Calculated properties

At the rev-vdW-DF2 level, Rh_2/SiO2(101) (α-cristobalite, 2.4 OSiMe3 nm⁻², 2.4 OH nm⁻²) (adsorbed without reacting with the surface) (remark: the same calculation in r2SCAN+rVV10 missed its lab check; may include a change of the surface itself; an atom lies within the surface; the two forms lie at unlike depths, so it's no preference of shape; rests on an intact structure that is metastable against reacting with the surface) shows an E(heaped or upright) − E(flat-lying) of 0.93 eV.
At the DFT-r2SCAN level, I bound to the Ta vacancy in TaC (No. 225) (I at a site neighboring 6 C) (remark: rough, from a coarse k-mesh) shows a relaxation volume ΔV_rel of 5.3 Å^3.
According to PBE0-D3(BJ)//ωB97X-D3(BJ), YCl3 + SiF2 → Y(SiClF2)Cl2 (insertion, gas phase) (remark: the same calculation in ωB97M-V missed its lab check on transition metals' reaction enthalpies; the bond is only partly broken in the product) has a ΔH_rxn at 298 K of -84.8 kJ/mol.
According to optB88-vdW//rev-vdW-DF2, H2O2* → OOH* + H* on Rh(111) with 2.5 nm⁻² of preadsorbed N,N'-dimethylacetamidinate (1.57 nm² cell, Me-amd: N,N'-dimethylacetamidinate) (remark: the same calculation in rev-vdW-DF2 missed its lab check on clean surfaces' barriers; a reactant or product has no intact minimum; the clean surface's value is doubtful; the clean surface's cell may differ in width) has a transition-state energy relative to that on the clean surface, both referenced to the gas phase of -0.23 eV.
At the r²SCAN+rVV10 level, initially bare α-MoO3(010), after adsorbing 1.5 HCl per nm² (1.29 nm² cell) (remark: the slab may be too thin) shows a mean QTAIM (Bader) atomic charge of added Cl bonded to 1 H of -0.31 e and a mean bonded Cl-H interatomic distance, added Cl attached to 1 H of 1.287 Å.
According to r²SCAN on HSE06 geometries, the S–Ge complex (S_Si–Ge_Si) in diamond cubic Si (No. 227) (charge +1, spin 1/2, about C3v symmetry, nucleus: Si with 4 Si at 2.35 to 2.36 Å, 7.97 Å from the atom with the most spin, mean of 3 alike) has a spin density integrated over the atom's Voronoi cell of 0.008 electrons.
According to r²SCAN+rVV10, one Cl2 molecule in organosilicate glass (SiCOH) with one methyl group to each Si (modelled as Si22C22O33H66) (at one cell's bottleneck, centred 1.09 Å from the nearest atom of the undisturbed glass, closest contact Cl to H 2.66 Å) (remark: not checked against measurements; the glass is a bond-switching model; for the intact gas, which may also react with the glass; a lower path may be missing) has a permeation barrier (highest point on the lowest-barrier path through the glass, relative to the free gas) of 0.96 eV, a bottleneck energy of the easiest diffusion path through the glass, relative to the most stable site of 1.34 eV and a ΔE_ZPE for the barrier to permeation of 0.03 eV.
According to LAK on r²SCAN geometries, an O atom (bonded to 1 In and 2 Ga; 3.82 Å from the defect) at interstitial H (charge -1; as a hydroxyl; nearest metals Ga at 2.5 Å, Ga at 2.5 Å, Ga at 2.6 Å, Ga at 2.6 Å and Ga at 2.9 Å) in amorphous In-Ga-O with In:Ga = 1:5 (remark: such values missed their lab check; a learned potential made the glass; metals trap two of the electrons, and in HSE06 such forms are almost never as stable as charge +1; includes a lasting rearrangement of the glass) has a nuclear quadrupole coupling constant C_Q of ¹⁷O of 5.73 MHz.
According to DFT-r2SCAN, cubic BN (F-43m) doped with Mg on 1.56% of the B sites (1.3×10²¹ cm⁻³) (periodic dopants in the neutral charge state, lattice vectors of the r2SCAN-relaxed undoped host, spin-orbit effects omitted) (remark: not checked against measurements; its carriers are neither clearly free nor bound) has a net magnetisation per impurity atom of 0.98 Bohr magnetons, a μ(Mg) of 0.03 Bohr magnetons and a magnetic moment on the ligands of Mg of 0.36 Bohr magnetons.
According to HSE06-D3(BJ)//r²SCAN+rVV10, the reaction O-H* + O-Sn(NMe2)3* → (O)2Sn(NMe2)2* + HNMe2 (later ligand exchange; following O-H* + Sn(NMe2)4 → O-Sn(NMe2)3* + HNMe2; the grafted Sn is bonded to two O of the surface) on hydroxylated m-HfO2(-111) with 2.3 terminal and 2.3 bridging OH groups per nm² (surface cell area 1.31 nm²) (remark: r2SCAN+rVV10 missed its lab check on barriers; other bonds change too) has a maximum uphill energy along the full pathway through desorption, from any state to any later one of 1.89 eV.
According to HSE06-D3(BJ)//r²SCAN+rVV10, the ligand transfer F* + AlCl2(CH3) → Cl* + AlFCl(CH3), which hands Cl to a top In atom (originally bonded to 6 F) on InF3(01-12) (1.17 nm² cell) (remark: r2SCAN+rVV10 missed its lab check on barriers; no saddle was found; the barrier from the intact adsorbed state is unknown; the path is probably at a poor site) has an effective activation energy Ea,eff (largest uphill climb from any state to a later one, desorption included) of 1.33 eV.
According to HSE06 on r²SCAN geometries, an O atom (bonded to 1 Ga and 2 Zn; 3.56 Å from the defect) (the higher in coupling of 2 such) at an O vacancy holding one H (charge +1; as H on metal; the missing O was bonded to 2 Ga and 1 Zn; nearest metals Ga at 1.8 Å, Zn at 2.0 Å, Ga at 2.8 Å, Ga at 3.5 Å and Ga at 3.6 Å) in amorphous Ga-Zn-O with Ga:Zn = 1:1 (remark: such values missed their lab check; a learned potential made the glass) has a nuclear quadrupole coupling constant C_Q of ¹⁷O of 5.14 MHz.
At the rev-vdW-DF2 level, Ir(acac)3(ads) on Ir(211) at a precoverage of 5.5 O nm⁻² (1.82 nm² cell, acac: acetylacetonate) (remark: the layer rearranges into a higher form than its reference, and a lower one may exist; the search may have missed a lower arrangement of the layer) shows a minimum adsorbate–surface C–Ir distance of 2.15 Å, a minimum adsorbate–surface O–Ir distance of 2.13 Å, a length of the longest C-C bond within the adsorbed species of 1.50 Å, a length of the longest Ir-O bond within the adsorbed species of 2.05 Å and a length of the longest C-O bond within the adsorbed species of 1.41 Å.
According to BEEF-vdW on rev-vdW-DF2 geometries, an ordered monolayer of the amine C6H7N (R-NH2 → RNH2*, R = phenyl) on pristine Ni(111) (surface density 3.85 molecules per nm², 2 in each cell) (remark: this kind of calculation missed its lab check; such changes were mostly too negative) has a Φ_coated − Φ_uncoated of -2.11 eV.
At the r²SCAN+rVV10//rev-vdW-DF2 level, Ru(acac)2(CO)2 adsorbed on Al-terminated RuAl(100) precovered with 22.3 Ru per nm² (1.61 nm² cell, acac: acetylacetonate) (remark: the same calculation in rev-vdW-DF2 missed its lab check on clean surfaces; may include the slab's own magnetism; the program warned about an electronic state; the search may have missed a lower arrangement of the layer; it binds differently on the clean surface) shows an adsorption energy penalty vs. the clean surface (positive = weaker binding) of -1.09 eV.
According to HSE06 on r²SCAN+rVV10 geometries, (Zn, Si) co-doped layered hexagonal AlN with 16.7% Zn and 16.7% Si on the cation sites, layers held flat (+3% biaxial strain relative to the wurtzite phase's (0001) plane, one Al32Zn8Si8N48 SQS cell) (remark: not checked against measurements) has a highest occupied level with respect to that of the wurtzite film, using the anions for alignment of 0.83 eV and an energy of the lowest unoccupied state measured from the wurtzite film's, with the anions as the common reference of 0.73 eV.
According to DFT-r2SCAN, hydrogen interstitial (H_i) in a-In-Ga-Zn-O with In:Ga:Zn = 4:1:1 (charge +1, hydroxyl O bonded to Ga at 2.12 Å and In at 2.19 and 2.29 Å, next O at 1.74 Å from H) (remark: a learned potential made the glass; this method's wavenumbers just missed their lab check) has a harmonic vibrational frequency of the O-H stretch of 3297 cm^-1, a d_O-H of 0.986 Å and a Bader charge of H of 0.63 e.
At the r²SCAN molecular dynamics level, the recoil ejection of Cl from the surface of initially bare TiN(100), then modified (N replaced by 3 Cl: 2.8 per nm²) (kick along the outward normal to the Cl atom, which has 3 Cl-Ti bonds to the surface and lies 1.02 Å below the highest atom, 0.71 nm² cell at 0 K) (remark: not checked against measurements) shows an estimated outward kinetic energy Ek retained by the chlorine atom after ejection by a recoil of 5.368 eV of 0.27 eV and an estimated outward kinetic energy Ek retained by the chlorine atom after ejection by a recoil of 7.084 eV of 2.01 eV.
According to B3LYP-D4/C-PCM, the first transition state of silicon etching in water, modelled as hydrolysis of the Si-Si bond of the cluster Si(OH)3-SiH2SiH3 (3 further explicit waters, in pure water, associative path; at this point: Si-O forms) has a d(Si–Si) for the bond to the leaving group of 2.336 Å, an imag. freq. (abs. value) of 99 cm^-1, an interatomic distance r(Si-O) for the developing bond of 2.289 Å and a bond angle between the attacking and departing groups of 84 deg.
At the rev-vdW-DF2 level, CH3OH on Ru(0001) + 1.9 chd/nm² precoverage (1.59 nm² cell, chd: 1,3-cyclohexadiene) (remark: this method missed its lab check on clean surfaces; the clean surface's cell may differ in width) shows an adsorption energy penalty vs. the clean surface (positive = weaker binding) of 0.09 eV.
At the rev-vdW-DF2//r²SCAN+rVV10 level, the reaction Fe(acac)2* + F* → Fe vacancy + FeF(acac)2(g) at a top Fe atom (originally bonded to 5 F) on FeF3(01-12) (5-fold-coordinated site) (surface unit cell of 1.33 nm²) (remark: not checked against measurements; a state may be metastable; crowded by its periodic images) shows an E_des of the etch product of 3.25 eV.
At the r²SCAN+rVV10 level, Mg-substituted polar orthorhombic ZrO2 with Mg on 3.12% of cation sites, having compensating vacancies on 1.56% and uncompensated vacancies on 3.12% of its O sites (unstressed, one Zr31MgO61 special quasi-random structure, single-domain, long axis labelled 1, positive 3 along the polarization relative to the fluorite parent phase) shows a clamped-ion elastic modulus C33 of 412 GPa.
At the HSE06 on r²SCAN geometries level, a Ga atom (bonded to 4 O; to 5 O without the defect; 2.70 Å from the defect) at interstitial H (charge +1; as a hydroxyl; nearest metals Zn at 2.3 Å, Zn at 2.6 Å, In at 2.7 Å, Ga at 2.7 Å and Zn at 2.7 Å) in amorphous InGaZnO4 quenched at 270 K/ps (remark: such values missed their lab check; a learned potential made the glass) shows a ⁷¹Ga quadrupolar coupling constant C_Q of 13.4 MHz.
According to DD-PBE0 on HSE06 geometries, Si on Al's site next to a vacancy of N in wurtzite AlN (P63mc) (charge +1, spin 1/2, about Cs symmetry, nucleus: Al with 4 N at 1.88 to 1.90 Å, 6.3 Å from the atom with the most spin, mean of 2 alike) has a ²⁷Al CQ of 1.55 MHz and a spin density integrated over the atom's Voronoi cell of 0.005 electrons.